The (110) surface of AlScGaN3 (space group I4mm) (8.6 Å film) was studied in DFT-PBE (remark: doubtful: it includes the strain energy of another functional's geometry), where its γ_surf equals 0.78 J/m2.
Within DFT-PBEsol, a neutral Ag-site vacancy (V_Ag) (site 1 of 4) in AgAl (space group P3m1) (calculated in a cell of 32 atoms) is found to have an average outward relaxation of the first-neighbor shell around the defect of -0.028 angstrom and a max. displacement of host atoms of 0.075 angstrom.